Compound & Symmetry & System & Functional & Calculated energy gap [eV] \\
\hline
RhIn$_2$ & P-62m & (10-10) face, 19.2 Å slab & N12 & 0.00 \\
BaPd$_2$SnSb & P2$_1$/m & (0 1 0) face, 7.0 Å slab & DFT (r2SCAN) & 0.00 \\
Na$_3$TaS$_4$ (sodium tetrathiotantalate) & I-42m & (1 0 0) face, 12.3 Å slab & HISS & 3.38 \\
Ti$_2$Ru$_5$Al$_3$ & P2/m & (1 1 0) face, 5.5 Å slab & HISS & 0.00 \\
K2CuNbSe4 & Fddd & (010) surface, 16.7 Å film & r2SCAN+rVV10 & 1.22 \\
KBr3 & P-1 & (110) surface, 10.9 Å film & HSE12 & 3.09 \\
PtPdAgB & R3m & (11-20) face, 6.1 Å slab & hybrid DFT (HSE06) & 0.00 \\
Pt$_8$Ag & I4/mmm & (1 0 0) face, 10.1 Å slab & DFT-PBEsol & 0.00 \\